First-principles data

According to r2SCAN+rVV10, the neutral Mo$_{\mathrm{W}}$ defect in Co$_{5}$MoNbW (Amm2, #38) (cell size N$_{atoms}$ = 32) has a DOS within ~0.4 eV of E$_{F}$ of 0.881 states/eV per atom, a spin polarization around the Fermi energy of -7.79 %, a cell spin magnetic moment of 15.12 Bohr magnetons and a maximum site-projected spin moment of 1.403 Bohr magnetons.

At the GGA-PBEsol level, AlAu$_{2}$Ca (Pnma, #62) shows a DOS within ~0.4 eV of E$_{F}$ of 0.353 states/eV per atom.

According to DFT-LDA, MoTa$_{3}$ (Fm$\bar{3}$m, #225) has a DOS within ~0.4 eV of E$_{F}$ of 1.109 states/eV per atom.

At the HSE03 level, the neutral P$_{\mathrm{i}}$ defect in BPTa$_{2}$ (P6$_{3}$/mmc, #194) (cell size N$_{atoms}$ = 32) shows a DOS within ~0.4 eV of E$_{F}$ of 0.255 states/eV per atom.

According to HISS, C$_{2}$Mo$_{5}$N$_{6}$Ta$_{6}$V (P4mm, #99) (dopant pair: middle) has a DOS within ~0.4 eV of E$_{F}$ of 0.342 states/eV per atom.

At the N12 level, TiIrGe (P-6m2) shows a DOS within ~0.4 eV of E$_{F}$ of 0.671 states/eV per atom.

At the HSE level, the neutral V$_{\mathrm{Pt}}$ defect in Ag$_{7}$Pt (Fm$\bar{3}$m, #225) (cell size N$_{atoms}$ = 32) shows a DOS within ~0.4 eV of E$_{F}$ of 0.231 states/eV per atom.

At the r²SCAN level, the Pd$_{\mathrm{Ni}}$ defect (site 4 of 4) in Co$_{7}$Ni$_{4}$Ru (P3m1, #156) (x_Pd = 25%) shows a DOS within ~0.4 eV of E$_{F}$ of 0.895 states/eV per atom, a spin polarization around the Fermi energy of -53.31 %, a cell spin magnetic moment of 15.08 Bohr magnetons and a maximum site-projected spin moment of 1.949 Bohr magnetons.

At the r²SCAN level, a neutral He interstitial in MgLa2Pd2 (P4/mbm) (30-atom cell) shows a DOS within ~0.4 eV of E$_{F}$ of 0.638 states/eV per atom.

According to HSEsol, the neutral B$_{\mathrm{i}}$ defect in Ga$_{6}$Sr (P4/mmm, #123) (cell size N$_{atoms}$ = 28) has a DOS within ~0.4 eV of E$_{F}$ of 0.257 states/eV per atom.

According to MS1, the Nb$_{\mathrm{Mo}}$ defect in CoMoRuTi$_{3}$ (P4mm, #99) (substituted fraction x = 1/4) has a DOS within ~0.4 eV of E$_{F}$ of 0.769 states/eV per atom.

At the HISS level, the Na$_{\mathrm{Si}}$ defect in dizirconium silicide (I4/mcm, #140) (substituted fraction x = 1/8) shows a DOS within ~0.4 eV of E$_{F}$ of 0.384 states/eV per atom.

According to GGA-PBEsol, Ba$_{2}$CuPtSb$_{2}$ (P$\bar{6}$m2, #187) (remark: doubtful) has a DOS within ~0.4 eV of E$_{F}$ of 0.394 states/eV per atom.

According to r²SCAN, the Ge$_{\mathrm{Al}}$ defect (next to 6 Al and 8 Ru) in Al$_{4}$AuRu$_{3}$ (Pmmm, #47) (substituted fraction x = 1/16) has a DOS within ~0.4 eV of E$_{F}$ of 0.189 states/eV per atom.

According to r²SCAN, ErPdSb (F$\bar{4}$3m, #216) has a DOS within ~0.4 eV of E$_{F}$ of 1.430 states/eV per atom, a spin polarization around the Fermi energy of -94.69 % and a maximum site-projected spin moment of 2.907 Bohr magnetons.

At the DFT-LDA level, the neutral V$_{\mathrm{As}}$ defect in As$_{3}$La$_{8}$NP$_{3}$ (R$\bar{3}$m, #166) (cell size N$_{atoms}$ = 30) shows a DOS within ~0.4 eV of E$_{F}$ of 0.583 states/eV per atom.

At the GGA-PBEsol level, the neutral Mo$_{\mathrm{V}}$ defect in Mo$_{5}$Ti$_{2}$V (I4/mmm, #139) (cell size N$_{atoms}$ = 32) shows a DOS within ~0.4 eV of E$_{F}$ of 0.946 states/eV per atom.

According to HSE, a neutral S-on-Ni antisite in FeCoNi4S8 (I-4m2) (28-atom cell) has a DOS within ~0.4 eV of E$_{F}$ of 0.389 states/eV per atom.

At the HSE level, Al$_{6}$NbRh$_{3}$W$_{2}$ (Cmmm, #65) shows a DOS within ~0.4 eV of E$_{F}$ of 0.364 states/eV per atom, a Hill-averaged shear modulus G$_{H}$ of 74.84 GPa, a modulus of elasticity (Hill average) of 198.4 GPa, a maximum phonon frequency at Γ (simulation cell) of 388.7 cm^-1, a ΔE$_{mix}$ vs. P4/mmm NbRhAl$_{2}$ and P4/mmm WRhAl$_{2}$ of -6.998 meV per atom and an isotropic Poisson ratio (VRH) of 0.325.

According to rev-vdW-DF2, CsHg (P$\bar{1}$, #2) has a DOS within ~0.4 eV of E$_{F}$ of 0.726 states/eV per atom.

At the r2SCAN-L level, the Mg$_{\mathrm{Ti}}$ defect in Rh$_{7}$Ti (Fm$\bar{3}$m, #225) (substituted fraction x = 1/4) shows a DOS within ~0.4 eV of E$_{F}$ of 1.024 states/eV per atom.

According to sX-LDA, Y3Al2 (P4/mbm) has a DOS within ~0.4 eV of E$_{F}$ of 1.060 states/eV per atom.

According to HSE12s, the Co$_{\mathrm{Ti}}$ defect (6-fold site) in titanium monoxide (P$\bar{6}$2m, #189) (substituted fraction x = 1/18) (remark: doubtful: the cell isn't fully relaxed) has a DOS within ~0.4 eV of E$_{F}$ of 0.113 states/eV per atom, a spin polarization around the Fermi energy of 10.43 %, a cell spin magnetic moment of 3.008 Bohr magnetons and a maximum site-projected spin moment of 1.961 Bohr magnetons.

According to HSE, the Si$_{\mathrm{Al}}$ defect in Al$_{2}$COSc$_{6}$ (Fm$\bar{3}$m, #225) (substituted fraction x = 1/8) has a DOS within ~0.4 eV of E$_{F}$ of 0.407 states/eV per atom.

At the GGA-PBEsol level, the Sb$_{\mathrm{Al}}$ defect in 211 MAX phase AlCTa$_{2}$ (substituted fraction x = 1/8) shows a DOS within ~0.4 eV of E$_{F}$ of 0.366 states/eV per atom.

At the r2SCAN+SOC level, a neutral W vacancy (next to 4 Mo and 4 W) in W5Mo2 (R-3m) (28-atom cell) shows a DOS within ~0.4 eV of E$_{F}$ of 0.473 states/eV per atom.

At the GGA-PBEsol level, the neutral V$_{\mathrm{Cu}}$ defect in CuPt$_{2}$Y (P4/mmm, #123) (cell size N$_{atoms}$ = 32) shows a DOS within ~0.4 eV of E$_{F}$ of 0.194 states/eV per atom.

According to optB86b-vdW, Mg2Hf2CuAgZn2 (P-4m2) (remark: doubtful) has a DOS within ~0.4 eV of E$_{F}$ of 0.376 states/eV per atom.

According to r²SCAN, the neutral Cu$_{\mathrm{Pt}}$ defect (next to 8 Al, 1 Cu and 2 Pt) in Al$_{9}$Cu$_{2}$Pt$_{4}$ (P$\bar{1}$, #2) (cell size N$_{atoms}$ = 30) has a DOS within ~0.4 eV of E$_{F}$ of 0.204 states/eV per atom.

According to r²SCAN, the Hf$_{\mathrm{Zr}}$ defect (site 1 of 2) in Mo$_{3}$N$_{6}$NbZr$_{2}$ (P312, #149) (substituted fraction x = 1/6) has a DOS within ~0.4 eV of E$_{F}$ of 0.380 states/eV per atom.

At the OFR2 level, the Pb$_{\mathrm{Si}}$ defect (next to 6 Hf and 2 Si) in hafnium disilicide (C2/c, #15) (substituted fraction x = 1/20) shows a DOS within ~0.4 eV of E$_{F}$ of 0.280 states/eV per atom.

According to DFT-LDA, CuK$_{2}$N$_{6}$O$_{12}$Pb (Fmmm, #69) has a DOS within ~0.4 eV of E$_{F}$ of 0.222 states/eV per atom and a maximum site-projected spin moment of 0.000 Bohr magnetons.